Computed values

elementary step CH3CH(CH)NCHCNC(CH2)CH2* + * → CH3CH(C)NCHCNC(CH2)CH2* + H* on Ni(111) / r²SCAN+rVV10//rev-vdW-DF2 (remark: the same calculation in rev-vdW-DF2 missed its lab check; its magnetic state may differ from rev-vdW-DF2's) / barrier height from the adsorbed reactant to the transition state 0.78 eV
C2H5* → C2H4* + H* on the Si-terminated CoSi2(111) surface / rev-vdW-DF2 (remark: this method missed its lab check; the barrier may be too low, as DFT didn't follow the whole path) / barrier height from the adsorbed reactant to the transition state 1.27 eV
reaction Rh(acac)3* → Rh(CH3C(O)CHC(CH2)O)(acac)2* + H* on Rh(111) precovered with 2.5 CH3 per nm², 1.57 nm² cell, acac: acetylacetonate / optB88-vdW//rev-vdW-DF2 (remark: the same calculation in rev-vdW-DF2 missed its lab check on clean surfaces' barriers; the search may have missed a lower arrangement of the layer) / barrier height from the adsorbed reactant to the transition state 0.54 eV / ETS(covered) − ETS(clean), both relative to the gas phase -0.17 eV
elementary step RuO(CH2CHCHCH2)* + * → Ru(CH2CHCHCH2)* + O* on Ru(10-11) / optB88-vdW//rev-vdW-DF2 (remark: the same calculation in rev-vdW-DF2 missed its lab check) / barrier height from the adsorbed reactant to the transition state 0.28 eV
the reaction CCHCH2CCCHCHC* → CCH2CHC* + CCHCHC* on Ir(111) / optB88-vdW//rev-vdW-DF2 (remark: the same calculation in rev-vdW-DF2 missed its lab check) / barrier height from the adsorbed reactant to the transition state 1.60 eV
MoO2(C2H5)Br(ads) → MoO2Br(ads) + C2H5(ads) on Mo(110) / RPBE//rev-vdW-DF2 / barrier height from the adsorbed reactant to the transition state 0.71 eV
splitting of SiClN(CH3)2* into N(CH3)2* and SiCl* on the tetragonal WSi2(112) surface with silicon as the outermost layer / rev-vdW-DF2 (remark: this method missed its lab check) / barrier height from the adsorbed reactant to the transition state 0.10 eV
SiClF2* → SiF2* + Cl* on the Si-terminated Mo5Si3(110) surface / RPBE//rev-vdW-DF2 / barrier height from the adsorbed reactant to the transition state 0.19 eV
reaction Co(CH3NC(CH3)NCH2)* → Co* + CH3NC(CH3)NCH2* on Al/Co-terminated CoAl(110) / optB88-vdW//rev-vdW-DF2 (remark: the same calculation in rev-vdW-DF2 missed its lab check; the program warned about an electronic state) / barrier height from the adsorbed reactant to the transition state 0.62 eV
the reaction Al(N(CH3)2)2(EtCp)* → Al(N(CH3)2)(EtCp)* + N(CH3)2* on Al/Ni-terminated NiAl(110) / RPBE//rev-vdW-DF2 / barrier height from the adsorbed reactant to the transition state 0.57 eV / TS energy vs. gas-phase reactant 0.25 eV
the reaction Al(acac)I2* → Al(acac)I* + I* on Al-terminated θ-CuAl2(001), acac: acetylacetonate / r²SCAN+rVV10//rev-vdW-DF2 (remark: the same calculation in rev-vdW-DF2 missed its lab check; an adsorbate has partly split) / barrier height from the adsorbed reactant to the transition state 0.03 eV
elementary step SiF2I2* → SiFI2* + F* on the Si-terminated (011) surface of MnP-type RhSi (axes b < a < c) / RPBE//rev-vdW-DF2 (remark: the path may rise further; only an estimate, as no saddle converged; further bonds break past the saddle; the reactant is unbound in this method, so this means little) / barrier height from the adsorbed reactant to the transition state 0.35 eV
Ir(CH2CHCH2)3(ads) → Ir(CH2CHCH2)2(CH2CHCH)(ads) + H(ads) on Si-terminated IrSi(011) (axes b < a < c) / RPBE//rev-vdW-DF2 / barrier height from the adsorbed reactant to the transition state 1.16 eV / TS energy vs. gas-phase reactant 0.50 eV
dissociation of adsorbed CpH into adsorbed Cp and H on N/Ti-terminated TiN(100) / rev-vdW-DF2 (remark: this method missed its lab check) / barrier height from the adsorbed reactant to the transition state 0.60 eV / TS energy vs. gas-phase reactant -0.08 eV
surface reaction Si2H6(ads) → SiH3SiH2(ads) + H(ads) on C49-TiSi2(021) with Si termination (lattice parameters a < c < b) / RPBE//rev-vdW-DF2 (remark: the reactant is unbound in this method, so this means little) / barrier height from the adsorbed reactant to the transition state 0.13 eV
the reaction AlH(Me-amd)* → AlH* + Me-amd* on Al/Ir-terminated IrAl(110), Me-amd: N,N'-dimethylacetamidinate / RPBE//rev-vdW-DF2 (remark: a bond is so stretched that an adsorbate may be little more than its pieces) / barrier height from the adsorbed reactant to the transition state 1.92 eV